DFT results

Ce3Pt4 (R-3, #148) by r²SCAN -> absolute value of the spin moment μS at the Ce site (SOC included) 0.79 μB, net spin magnetisation including spin-orbit coupling 2.63 μB per formula unit
Li3Cr2PaSe6 (C2/m) by r²SCAN -> absolute value of the spin moment μS at the Cr site (SOC included) 3.48 μB, absolute value of the spin moment μS at the Pa site (SOC included) 0.58 μB, net spin magnetisation including spin-orbit coupling 7.94 μB per formula unit
Li2PuSnBr8 (P-1, #2) by r2SCAN+rVV10 -> absolute value of the spin moment μS at the Pu site (SOC included) 3.85 μB
CdRhPuO6 (P-31c, #163) by r2SCAN+U -> absolute value of the spin moment μS at the Pu site (SOC included) 1.34 μB
Rb4CaPu3O12 (Im-3m, #229) by r2SCAN+U -> absolute value of the spin moment μS at the Pu site (SOC included) 1.80 μB, net spin magnetisation including spin-orbit coupling 5.65 μB per formula unit
BaNpTcO6 (P312, #149) by r2SCAN+U -> absolute value of the spin moment μS at the Np site (SOC included) 1.21 μB, absolute value of the spin moment μS at the Tc site (SOC included) 1.57 μB
Sr2ScNpS6 (P21/c) by r²SCAN -> absolute value of the spin moment μS at the Np site (SOC included) 2.14 μB
RhNpO4 (I41md) by r2SCAN+U -> absolute value of the spin moment μS at the Np site (SOC included) 1.75 μB, net spin magnetisation including spin-orbit coupling 1.90 μB per formula unit
RbBaNpS4 (I4mm) by r2SCAN+rVV10 -> absolute value of the spin moment μS at the Np site (SOC included) 2.10 μB
Sc6SiBi2 (P-62m) by r²SCAN -> absolute value of the spin moment μS at the Sc site (SOC included) 0.36 μB, net spin magnetisation including spin-orbit coupling 3.90 μB per formula unit
RbNiUSe3 (Cmcm, #63) by r2SCAN+rVV10 -> absolute value of the spin moment μS at the Ni site (SOC included) 0.78 μB, absolute value of the spin moment μS at the U site (SOC included) 1.78 μB, net spin magnetisation including spin-orbit coupling 0.91 μB per formula unit
Na2Li3IrO6 (C2/m, #12) by r²SCAN -> absolute value of the spin moment μS at the Ir site (SOC included) 0.73 μB, net spin magnetisation including spin-orbit coupling 1.86 μB per formula unit
K3Pb2NpS6 (C2/m, #12) by r2SCAN+rVV10 -> absolute value of the spin moment μS at the Np site (SOC included) 2.21 μB
Ir2FeAl (P4/mmm, #123) by r²SCAN -> absolute value of the spin moment μS at the Fe site (SOC included) 3.33 μB
Ba2BiRhO6 (Fm-3m) by r²SCAN -> absolute value of the spin moment μS at the Rh site (SOC included) 0.92 μB, net spin magnetisation including spin-orbit coupling 1.86 μB per formula unit
UZrS3 (Pnma, #62) by r²SCAN -> absolute value of the spin moment μS at the U site (SOC included) 2.22 μB
EuAu5Ga (I-4m2, #119) by r²SCAN -> absolute value of the spin moment μS at the Eu site (SOC included) 6.71 μB, net spin magnetisation including spin-orbit coupling 6.93 μB per formula unit
BiTiTeO6 (P-31c, #163) by r²SCAN -> absolute value of the spin moment μS at the Ti site (SOC included) 0.16 μB
Li7NpSe6 (R3) by r²SCAN -> absolute value of the spin moment μS at the Np site (SOC included) 2.38 μB
Ni4Pt4Ga (I4/mmm, #139) by r²SCAN -> absolute value of the spin moment μS at the Ni site (SOC included) 0.78 μB, absolute value of the spin moment μS at the Pt site (SOC included) 0.21 μB, net spin magnetisation including spin-orbit coupling 3.62 μB per formula unit
Ti3Pt2Au (P4/mmm, #123) by r²SCAN -> absolute value of the spin moment μS at the Ti site (SOC included) 0.68 μB
K4U3PuO12 (Im-3m) by r2SCAN+U -> absolute value of the spin moment μS at the U site (SOC included) 0.86 μB, absolute value of the spin moment μS at the Pu site (SOC included) 2.59 μB
AcCoOsO6 (P312, #149) by r2SCAN+U -> absolute value of the spin moment μS at the Os site (SOC included) 0.81 μB, net spin magnetisation including spin-orbit coupling 1.91 μB per formula unit
TlAgMnCl6 (P312, #149) by r2SCAN+U+rVV10 -> absolute value of the spin moment μS at the Mn site (SOC included) 4.48 μB